Computed values

[r2SCAN+U] MoHfO4 (C2/m): rms atomic displacement of hafnium per Cartesian direction at 298 K = 0.062 Å, rms atomic displacement of molybdenum per Cartesian direction at 298 K = 0.054 Å, rms atomic displacement of oxygen per Cartesian direction at 298 K = 0.074 Å
[r2SCAN+rVV10] Ga7InSb8 (F-43m): rms atomic displacement of indium per Cartesian direction at 298 K = 0.116 Å, rms atomic displacement of gallium per Cartesian direction at 298 K = 0.110 Å, rms atomic displacement of antimony per Cartesian direction at 298 K = 0.102 Å
[r²SCAN] gamma′-PtFe3N: rms atomic displacement of iron per Cartesian direction at 298 K = 0.094 Å, rms atomic displacement of platinum per Cartesian direction at 298 K = 0.085 Å, rms atomic displacement of nitrogen per Cartesian direction at 298 K = 0.090 Å
[r²SCAN] α-elemental tin: rms atomic displacement of tin per Cartesian direction at 298 K = 0.117 Å
[r²SCAN] Mo3W (R-3m): rms atomic displacement of tungsten per Cartesian direction at 298 K = 0.049 Å, rms atomic displacement of molybdenum per Cartesian direction at 298 K = 0.051 Å
[r²SCAN] CdLaSbO (P4/nmm): rms atomic displacement of lanthanum per Cartesian direction at 298 K = 0.089 Å, rms atomic displacement of cadmium per Cartesian direction at 298 K = 0.120 Å, rms atomic displacement of antimony per Cartesian direction at 298 K = 0.106 Å, rms atomic displacement of oxygen per Cartesian direction at 298 K = 0.095 Å
[r²SCAN] Ba2Sc2O5 (P4/mmm): rms atomic displacement of barium per Cartesian direction at 298 K = 0.097 Å, rms atomic displacement of scandium per Cartesian direction at 298 K = 0.069 Å, rms atomic displacement of oxygen per Cartesian direction at 298 K = 0.109 Å
[r²SCAN] Hf3Si2 (P4/mbm): rms atomic displacement of hafnium per Cartesian direction at 298 K = 0.058 Å, rms atomic displacement of silicon per Cartesian direction at 298 K = 0.063 Å
[r²SCAN] Sr2MnS3 (Pnma): rms atomic displacement of strontium per Cartesian direction at 298 K = 0.100 Å, rms atomic displacement of manganese per Cartesian direction at 298 K = 0.097 Å, rms atomic displacement of sulfur per Cartesian direction at 298 K = 0.099 Å
[r²SCAN] Dy4Na5Si4O16F (I-4): rms atomic displacement of sodium per Cartesian direction at 298 K = 0.126 Å, rms atomic displacement of dysprosium per Cartesian direction at 298 K = 0.066 Å, rms atomic displacement of silicon per Cartesian direction at 298 K = 0.065 Å, rms atomic displacement of oxygen per Cartesian direction at 298 K = 0.089 Å, rms atomic displacement of fluorine per Cartesian direction at 298 K = 0.101 Å
[r²SCAN] 2H delafossite AlAuO2: rms atomic displacement of gold per Cartesian direction at 298 K = 0.066 Å, rms atomic displacement of aluminum per Cartesian direction at 298 K = 0.060 Å, rms atomic displacement of oxygen per Cartesian direction at 298 K = 0.065 Å
[r2SCAN+U] TaMnCa2O6 (P21/m): rms atomic displacement of calcium per Cartesian direction at 298 K = 0.083 Å, rms atomic displacement of manganese per Cartesian direction at 298 K = 0.064 Å, rms atomic displacement of tantalum per Cartesian direction at 298 K = 0.055 Å, rms atomic displacement of oxygen per Cartesian direction at 298 K = 0.081 Å
[r²SCAN] Ti6CN (P-31c): rms atomic displacement of titanium per Cartesian direction at 298 K = 0.073 Å, rms atomic displacement of carbon per Cartesian direction at 298 K = 0.076 Å, rms atomic displacement of nitrogen per Cartesian direction at 298 K = 0.073 Å
[r²SCAN] Cs2HAsO4·2H2O (P21/c): rms atomic displacement of cesium per Cartesian direction at 298 K = 0.168 Å, rms atomic displacement of hydrogen per Cartesian direction at 298 K = 0.195 Å, rms atomic displacement of arsenic per Cartesian direction at 298 K = 0.132 Å, rms atomic displacement of oxygen per Cartesian direction at 298 K = 0.179 Å
[r²SCAN] Cr4AlMnS8 (F-43m): rms atomic displacement of manganese per Cartesian direction at 298 K = 0.089 Å, rms atomic displacement of aluminum per Cartesian direction at 298 K = 0.082 Å, rms atomic displacement of chromium per Cartesian direction at 298 K = 0.079 Å, rms atomic displacement of sulfur per Cartesian direction at 298 K = 0.083 Å
[r2SCAN+U] Ni2YSbO6 (R3): rms atomic displacement of yttrium per Cartesian direction at 298 K = 0.067 Å, rms atomic displacement of nickel per Cartesian direction at 298 K = 0.067 Å, rms atomic displacement of antimony per Cartesian direction at 298 K = 0.054 Å, rms atomic displacement of oxygen per Cartesian direction at 298 K = 0.074 Å
[r²SCAN] Zn2Ba2As2O (C2/m): rms atomic displacement of barium per Cartesian direction at 298 K = 0.104 Å, rms atomic displacement of zinc per Cartesian direction at 298 K = 0.101 Å, rms atomic displacement of arsenic per Cartesian direction at 298 K = 0.093 Å, rms atomic displacement of oxygen per Cartesian direction at 298 K = 0.109 Å
[r2SCAN+rVV10] Rb2WS4 (rubidium tetrathiotungstate) (Pnma): rms atomic displacement of rubidium per Cartesian direction at 298 K = 0.164 Å, rms atomic displacement of tungsten per Cartesian direction at 298 K = 0.121 Å, rms atomic displacement of sulfur per Cartesian direction at 298 K = 0.166 Å
[r2SCAN+rVV10] SnBrCl (Pnma): rms atomic displacement of tin per Cartesian direction at 298 K = 0.162 Å, rms atomic displacement of bromine per Cartesian direction at 298 K = 0.152 Å, rms atomic displacement of chlorine per Cartesian direction at 298 K = 0.146 Å
[r²SCAN] La4Al2O9 (P21/c): rms atomic displacement of lanthanum per Cartesian direction at 298 K = 0.071 Å, rms atomic displacement of aluminum per Cartesian direction at 298 K = 0.067 Å, rms atomic displacement of oxygen per Cartesian direction at 298 K = 0.092 Å
[r²SCAN] Pt8Ti (I4/mmm): rms atomic displacement of titanium per Cartesian direction at 298 K = 0.070 Å, rms atomic displacement of platinum per Cartesian direction at 298 K = 0.064 Å
[r²SCAN] CrScS3 (R-3): rms atomic displacement of scandium per Cartesian direction at 298 K = 0.082 Å, rms atomic displacement of chromium per Cartesian direction at 298 K = 0.073 Å, rms atomic displacement of sulfur per Cartesian direction at 298 K = 0.083 Å
[r2SCAN+U] Ca3V2Si3O12 (P-1): rms atomic displacement of calcium per Cartesian direction at 298 K = 0.074 Å, rms atomic displacement of vanadium per Cartesian direction at 298 K = 0.057 Å, rms atomic displacement of silicon per Cartesian direction at 298 K = 0.057 Å, rms atomic displacement of oxygen per Cartesian direction at 298 K = 0.071 Å
[r²SCAN] RuK2Cs2O4 (C2/m): rms atomic displacement of cesium per Cartesian direction at 298 K = 0.129 Å, rms atomic displacement of potassium per Cartesian direction at 298 K = 0.140 Å, rms atomic displacement of ruthenium per Cartesian direction at 298 K = 0.100 Å, rms atomic displacement of oxygen per Cartesian direction at 298 K = 0.135 Å
[r²SCAN] Pt2YSi2 (P4/nmm): rms atomic displacement of yttrium per Cartesian direction at 298 K = 0.078 Å, rms atomic displacement of platinum per Cartesian direction at 298 K = 0.078 Å, rms atomic displacement of silicon per Cartesian direction at 298 K = 0.078 Å
[r²SCAN] Co6MgP4 (P-6m2): rms atomic displacement of magnesium per Cartesian direction at 298 K = 0.086 Å, rms atomic displacement of cobalt per Cartesian direction at 298 K = 0.062 Å, rms atomic displacement of phosphorus per Cartesian direction at 298 K = 0.060 Å
[r²SCAN] Pt4SeS3 (P-4m2): rms atomic displacement of platinum per Cartesian direction at 298 K = 0.072 Å, rms atomic displacement of selenium per Cartesian direction at 298 K = 0.069 Å, rms atomic displacement of sulfur per Cartesian direction at 298 K = 0.069 Å
[r²SCAN] SrGe2P2 (P42mc): rms atomic displacement of strontium per Cartesian direction at 298 K = 0.124 Å, rms atomic displacement of germanium per Cartesian direction at 298 K = 0.089 Å, rms atomic displacement of phosphorus per Cartesian direction at 298 K = 0.101 Å
[r²SCAN] La4Si2O7S3 (I41/amd): rms atomic displacement of lanthanum per Cartesian direction at 298 K = 0.078 Å, rms atomic displacement of silicon per Cartesian direction at 298 K = 0.068 Å, rms atomic displacement of oxygen per Cartesian direction at 298 K = 0.091 Å, rms atomic displacement of sulfur per Cartesian direction at 298 K = 0.104 Å
[r²SCAN] InCuLa2S5 (Cmc21): rms atomic displacement of lanthanum per Cartesian direction at 298 K = 0.086 Å, rms atomic displacement of copper per Cartesian direction at 298 K = 0.116 Å, rms atomic displacement of indium per Cartesian direction at 298 K = 0.094 Å, rms atomic displacement of sulfur per Cartesian direction at 298 K = 0.090 Å
[r2SCAN+U] Mn2K2RbF7 (I4/mmm): rms atomic displacement of rubidium per Cartesian direction at 298 K = 0.117 Å, rms atomic displacement of potassium per Cartesian direction at 298 K = 0.149 Å, rms atomic displacement of manganese per Cartesian direction at 298 K = 0.087 Å, rms atomic displacement of fluorine per Cartesian direction at 298 K = 0.152 Å
[r²SCAN] AlNiDy3S7 (P63): rms atomic displacement of dysprosium per Cartesian direction at 298 K = 0.089 Å, rms atomic displacement of nickel per Cartesian direction at 298 K = 0.090 Å, rms atomic displacement of aluminum per Cartesian direction at 298 K = 0.086 Å, rms atomic displacement of sulfur per Cartesian direction at 298 K = 0.087 Å